Simulation summary

The reaction O-H* + Ta(NtBu)(NEt2)3 → O-Ta(NtBu)(NEt2)2* + HNEt2 (first ligand exchange) on amorphous InGaZnO4 with 6.9 OH per nm² (1.16 nm² cell) was studied in HSE06-D3(BJ)//r2SCAN+rVV10 (remark: r2SCAN+rVV10 missed its lab check on barriers; crowded by its periodic images; one patch of a glass that a learned potential made), where its activation energy from the adsorbed state equals 0.31 eV, its apparent activation energy (TS relative to the separated reactants) equals -1.38 eV and its reverse barrier from the adsorbed products equals 0.20 eV.
a 4-atom Ti cluster on α-cristobalite SiO2(101) with 4.9 F per nm² was studied in r2SCAN+rVV10 (remark: this method missed its lab check; reactions weren't searched for, so a lower one may exist), where its energy of a surface-bond-breaking form relative to the ground-state intact form equals -2.20 eV.